{"formula": "Sr₂SnSe₃F₂", "sg": "Pnma", "case": "selenium 3d core state, reference: 2H-NbSe2, in space group 194", "xc": "r²SCAN", "core-level-to-VBM binding energy difference [eV]": 52.92, "core-level shift [eV]": -0.18, "initial-state shift [eV]": -1.04, "core-hole screening contribution to the binding energy shift [eV]": 0.86}
{"formula": "LiNiAsO₄", "sg": "Pnma", "case": "temperature: 300 K", "xc": "r²SCAN+U", "frequency at 50% cumulative lattice thermal conductivity for 100 nm grains [1/cm]": 84, "frequency at 90% cumulative lattice thermal conductivity for 100 nm grains [1/cm]": 154}